Hf2Mg2Sc3 in Cmmm by DFT-r2SCAN => elastic constant (C11) 136 GPa, elastic constant (C12) 30.9 GPa, elastic constant (C13) 26.6 GPa, elastic constant (C22) 138 GPa, elastic constant (C23) 7.2 GPa, elastic constant (C33) 144 GPa
Ni3MoTe4 in P-43m by DFT-r2SCAN => elastic constant (C11) 75.1 GPa, elastic constant (C12) 30.9 GPa, elastic constant (C44) 18.8 GPa
In3AuPtSc3 in P-6 by DFT-r2SCAN => elastic constant (C11) 160 GPa, elastic constant (C12) 75.2 GPa, elastic constant (C13) 67.1 GPa, elastic constant (C33) 121 GPa, elastic constant (C44) 58.6 GPa
FePd8Al2 in C2/m by DFT-r2SCAN => elastic constant (C44) 64.3 GPa, elastic constant (C55) 27.4 GPa, elastic constant (C66) 77.2 GPa, elastic constant (C15) -18.7 GPa, elastic constant (C25) 17.7 GPa, elastic constant (C35) 8.2 GPa
Sr5Si4 in C2/m by DFT-r2SCAN => elastic constant (C11) 52.4 GPa, elastic constant (C12) 31.3 GPa, elastic constant (C13) 23.9 GPa, elastic constant (C22) 86.0 GPa, elastic constant (C23) 21.8 GPa, elastic constant (C33) 68.4 GPa
Ti4PdS8 in C2/m by DFT-r2SCAN => elastic constant (C11) 156 GPa, elastic constant (C12) 41.5 GPa, elastic constant (C13) 28.7 GPa, elastic constant (C22) 156 GPa, elastic constant (C23) 32.1 GPa, elastic constant (C33) 84.8 GPa
ScZrRuIn in P4mm by DFT-r2SCAN => elastic constant (C11) 237 GPa, elastic constant (C12) 51.8 GPa, elastic constant (C13) 86.4 GPa, elastic constant (C33) 138 GPa, elastic constant (C44) 67.6 GPa, elastic constant (C66) 66.6 GPa
AuLa2Ge in P21/m by DFT-r2SCAN => elastic constant (C46) 4.8 GPa